DFT results

Within r2SCAN+rVV10, orthorhombic CsDySb2Te5 (No. 62) is found to have a formation energy of -0.80 eV/atom.
orthorhombic Li3UF6 (No. 63) (compare: mixture) was studied in LDA against the same mixture relaxed again, where its energy in LDA above the mixture of its competing phases equals 49 meV per atom.
Within r2SCANh, InTaO3 (R3m) is found to have a net magnetic moment of 0.00 μB/atom.
Within HSE06+D3, rhombohedral PtSe2 (No. 166) is found to have a formation energy of -0.42 eV/atom.
Within DFT-r2SCAN, CsTi2SbO6 (P-1) is found to have a net magnetic moment of 0.00 μB/atom.
Within r2SCAN+rVV10, tetragonal Cu4WO5 (No. 82) is found to have a formation energy of -1.13 eV/atom.
Fe2Al2SiTe2 (R-3m) was studied in DFT-r2SCAN, where its shear modulus equals 19 GPa and its Young's modulus equals 48 GPa.
Within DFT-r2SCAN, the (105) facet of tetragonal NaCu2Ga8 (No. 139) is found to have a work function of 4.19 eV.
Within DFT-PBEsol, trigonal Mg14Ti7O12N9 (No. 164) is found to have a formation energy of -2.32 eV/atom.
rock-salt MgTe (temperature: 600, bands: hse06, carriers: electrons, doping: 19) was studied in phonons at Γ and the response to a field (r2SCAN+rVV10), where its static permittivity, as AMSET was given it equals 21.6 and its polar phonon's effective energy equals 32 meV.
Within DFT-r2SCAN, TiWGe2Si2 (F222) is found to have a shear modulus of 111 GPa and a Young's modulus of 270 GPa.
rhombohedral Cu3Ag3Sn3GeSi6P12 (No. 160) was studied in DFT-HSE06, where its net magnetic moment equals 0.00 μB/atom.
Within r2SCAN+U, hexagonal FeAlBP3O12 (No. 174) is found to have a net magnetic moment of 0.00 μB/atom.
Within DFT-r2SCAN, the (221) facet of cubic Mg4GeP4 (No. 215) is found to have a surface energy of 0.39 J/m2.
triclinic Li5Cu3Ti3GeO12 (No. 2) was studied in r2SCAN+U, where its bulk modulus equals 115 GPa.
Within r2SCAN+rVV10, orthorhombic InSe (No. 62) is found to have a change of the mean refractive index with pressure of 51.67 10⁻³ per GPa, a largest stress-optic coefficient of 26.67 per TPa, a largest acousto-optic figure of merit for longitudinal sound of 169.10 10⁻¹⁵ s³/kg and a largest Brillouin figure n⁷p²/ρv of 2920.3 10⁻⁹ m² s/kg.